DFT results

r2SCAN with spin–orbit coupling run on BiGaRh2S6 (P21/m) (remark: The undoped crystal's own electrons and holes change the coefficient by 10 μV/K or more up to 10¹⁸ per cm³ at 600 K and up to 10¹⁹ at 900 K, and the second set's often at heavier doping and lower temperature too. Those values hang on the gap, and on giving electrons and holes the same relaxation time. r2SCAN usually makes a gap too narrow. HSE06 gives these bands a gap of 1.55 eV) finished: undoped electrical conductivity over relaxation time along the best-conducting direction at 600 K = 0.0042 ×10¹⁸ per Ω m s, undoped electrical conductivity over relaxation time along the best-conducting direction at 900 K = 0.093 ×10¹⁸ per Ω m s, second-highest principal conductivity over scattering time at 600 K without doping = 0.0039 ×10¹⁸ per Ω m s, second-highest principal conductivity over scattering time at 900 K without doping = 0.074 ×10¹⁸ per Ω m s, undoped electrical conductivity normalised by relaxation time τ (third principal axis, 600 K) = 0.0013 ×10¹⁸ per Ω m s, undoped electrical conductivity normalised by relaxation time τ (third principal axis, 900 K) = 0.030 ×10¹⁸ per Ω m s
hybrid DFT (HSE06) run on lakargiite (CaZrO3), 1s core orbital of oxygen finished: EB measured from E_VBM = 525.95 eV
DFT (r2SCAN) run on ScCoC2 (P4/nmm) finished: maximum phonon energy = 150 meV
r2SCAN+rVV10 run on TlBaAsS4 (P21/m) finished: root-mean-square displacement of thallium atoms along a at 298 K = 0.177 Å, root mean square displacement (RMSD) of Tl along the crystallographic b axis at 298 K = 0.213 Å, root mean square atomic displacement (Tl, ∥ c, 298 K) = 0.158 Å, root-mean-square displacement of barium atoms along a at 298 K = 0.133 Å, root mean square displacement (RMSD) of Ba along the crystallographic b axis at 298 K = 0.132 Å, root mean square atomic displacement (Ba, ∥ c, 298 K) = 0.137 Å
r2SCAN+U run on CaV4O10 (Pmm2) finished: ω_max = 1099 cm-1, ωLO,max at Γ = 1088 cm-1, average phonon frequency = 407 cm-1, Debye temperature from the mean lattice vibrational frequency = 780 K, maximum phonon gap width Δω_max = 45 cm-1, zero-point energy = 75.6 meV atom⁻¹
r2SCAN+U run on MnO(OH) (Pnma) finished: ω_max = 3166 cm-1, ωLO,max at Γ = 3166 cm-1, average phonon frequency = 697 cm-1, Debye temperature from the mean lattice vibrational frequency = 1336 K, maximum phonon gap width Δω_max = 1720 cm-1, zero-point energy = 129.5 meV atom⁻¹
r2SCAN+U run on InGa2MoO6 (C2/c), for T = 300 K finished: percentage ratio of third-order to harmonic forces under classical thermal sampling = 16, percentage share of four-phonon interactions in the scattering of heat-conducting phonons = 4, tunnelling contribution as a percentage of thermal conductivity = 1
r2SCAN with spin–orbit coupling run on HfZr2N4 (Cmcm) (remark: The undoped crystal's own electrons and holes change the coefficient by 10 μV/K or more up to 10¹⁸ per cm³ at 300 K, up to 10¹⁹ at 600 K and up to 10²⁰ at 900 K, and the second set's often at heavier doping and lower temperature too. Those values, of which some even have their sign reversed, hang on the gap, and on giving electrons and holes the same relaxation time. r2SCAN usually makes a gap too narrow. HSE06 gives these bands a gap of 0.71 eV) finished: undoped thermopower at 300 K with ∇T along a = -475 μV K⁻¹, undoped thermopower at 600 K with ∇T along a = -308 μV K⁻¹, undoped thermopower at 900 K with ∇T along a = -240 μV K⁻¹, thermopower S (undoped, b direction, 300 K) = -373 μV K⁻¹, thermopower S (undoped, b direction, 600 K) = -203 μV K⁻¹, thermopower S (undoped, b direction, 900 K) = -143 μV K⁻¹
DFT (r2SCAN) run on GeO2 (Pna21), for T = 600 K finished: frequency at which the normalised accumulated lattice thermal conductivity reaches 50% = 61 cm-1, frequency at which the normalised accumulated lattice thermal conductivity reaches 90% = 203 cm-1
DFT (r2SCAN) run on BeAl2S4 (I-42m), for T = 300 K finished: frequency at which the normalised accumulated lattice thermal conductivity reaches 50% = 80 cm-1, frequency at which the normalised accumulated lattice thermal conductivity reaches 90% = 173 cm-1
DFT (r2SCAN) run on Ag2GaBS4 (I-4) finished: highest LO frequency of the IR-active modes = 629 cm-1
DFT (r2SCAN) run on ZnV2Te2O10 (P-1) finished: root-mean-square displacement of tellurium atoms along a at 298 K = 0.077 Å, root mean square displacement (RMSD) of Te along the crystallographic b axis at 298 K = 0.071 Å, root mean square atomic displacement (Te, ∥ c, 298 K) = 0.078 Å, root-mean-square displacement of oxygen atoms along a at 298 K = 0.095 Å, root mean square displacement (RMSD) of O along the crystallographic b axis at 298 K = 0.086 Å, root mean square atomic displacement (O, ∥ c, 298 K) = 0.091 Å